## MnS2 (Pm), neutral H interstitial, 24-atom cell
vdW-DF2 results
density of states within about 0.4 eV of the Fermi level: 0.348 states/eV per atom
spin polarisation near the Fermi level: 11.28 %
net spin moment of the cell: 0.610 μB
largest spin moment on one atom: 2.605 μB

## Cs2FeF6 (P-3m1), (11-20) surface, 6.1 Å film
r2SCAN results
mean distance to the nearest neighbour: 2.069 Å
distance between the film's outermost nuclei: 5.005 Å
shortest distance between two atoms: 1.756 Å

## monoclinic Sn₃Ge₇Si₆ (Cm), Al incorporated on the Ge sublattice (Al(Ge)) (site 2 of 7), substitution level 1/14
r2SCAN+SOC results
density of states within about 0.4 eV of the Fermi level: 0.096 states/eV per atom

## hexagonal Mg₂Cu₃Zn (P6₃/mmc), neutral Mg-on-Zn antisite (Mg(Zn)), 36-atom simulation cell, with respect to the elemental phases
PBEsol results
formation energy: 0.6 eV

## half-Heusler HfRhAs(110) surface (F4̄3m), 12.7-Å-thick slab
r2SCAN results
electron affinity: 3.9 eV

## rhombohedral CoNi₃(112̄0) surface (R3̄m), 7.3-Å-thick slab
HSE06 results
theoretical band gap: 0.0 eV

## monoclinic Ba₂HgPSb(100) surface (P2₁/m), 7.6-Å-thick slab
HISS+SOC results
electron affinity: 2.3 eV

## rhombohedral Te₂As₂S (R3̄m), 2D slab, number of layers: 3
MS-PBEl results
electron affinity: 3.9 eV

## tetragonal BaAg₆P₂ (P4/mmm), neutral P vacancy defect (Vac(P)), 36-atom simulation cell, with respect to the elemental phases
HSE06 results
remark: doubtful: it includes the strain energy of another functional's geometry
formation energy: 0.6 eV

## hexagonal Y₂PdAs₂(101̄0) surface (P6₃mc), 3.7-Å-thick slab
r2SCAN+D3(BJ) results
work function: 3.9 eV

## Mg4Au2Sn (R-3m)
r2SCAN results
volume: 21 Å³ per atom

## monoclinic SrV₂O₅ (P2₁/m), Y incorporated on the Sr sublattice (Y(Sr)), substitution level 1/4
SCAN+rVV10 results
theoretical widest gap near the Fermi level: 0.833 eV
theoretical gap between filled and empty levels: 0.000 eV

## rhombohedral Co₃Sn₄(101̄1) surface (R3̄m), 10.3-Å-thick slab
PBEsol results
theoretical band gap: 0.0 eV

## Ta2PdS6 (C2/m)
r2SCAN+D3(BJ) results
formation energy: -1.1 eV per atom

## orthorhombic CdZnO₂(010) surface (Pna2₁), 3.4-Å-thick slab
PBEsol results
remark: doubtful: this method may have relaxed the cell to another structure than the given one
theoretical smallest direct gap: 1.677 eV

## tetragonal Mg₅Sc₃ (I4/mmm)
LDA results
remark: doubtful: it includes the strain energy of another functional's geometry
formation energy: 0.0 eV per atom